DFT results

With DD-PBE0 on HSE06 geometries, we obtain for the complex formed by a fluorine atom occupying an oxygen lattice site and a fluorine atom occupying an oxygen lattice site (F<sub>O</sub>–F<sub>O</sub>) in polar orthorhombic hafnium oxide in #29 (charge +1, spin 1/2, on the O site with 3 Hf at a mean 2.10 Å and the O site with 3 Hf at a mean 2.10 Å, about C1 symmetry, nucleus: Hf with 5 O at 2.05 to 2.31 Å and 2 F at 2.17 to 2.31 Å, with the most spin) (remark: hardly checked against measurements for such a metal; this charge is never the stable one; the electron may be partly the host's own; the orbital term is left out, and may be large; the isotropic part lacks core polarization) an A<sub>iso</sub>(¹⁷⁷Hf) of -13.8 MHz and a ¹⁷⁷Hf dipolar HFC A<sub>dip</sub> (A∥ = A<sub>iso</sub> + 2A_dip) of 7.74 MHz.

Calculations on La on Zr's site next to interstitial H in HfZrO4 in Pc (polar orthorhombic phase, Hf and Zr in alternate (001) planes, charge -1, spin 1/2, about C1 symmetry, nucleus: Hf with 7 O at 2.04 to 2.25 Å, 3.46 Å from the atom with the most spin) with DD-PBE0 on HSE06 geometries (remark: hardly checked against measurements for such a metal; this charge is never the stable one; the isotropic part lacks core polarization) yield an A<sub>iso</sub>(¹⁷⁷Hf) of 11.4 MHz and a ¹⁷⁷Hf dipolar HFC A<sub>dip</sub> (A∥ = A<sub>iso</sub> + 2A_dip) of -0.40 MHz.

With HSE, we obtain for a lanthanum atom occupying a hafnium lattice site (La<sub>Hf</sub>) in hafnon (hafnium silicate) (charge 0, spin 1/2, about C1 symmetry, nucleus: Hf with 8 O at 2.03 to 2.30 Å, 2.09 Å from the atom with the most spin) (remark: the defect's images may have set the spin's place; the isotropic part lacks core polarization) an A<sub>iso</sub>(¹⁷⁷Hf) of -17.7 MHz and a ¹⁷⁷Hf dipolar HFC A<sub>dip</sub> (A∥ = A<sub>iso</sub> + 2A_dip) of -0.59 MHz.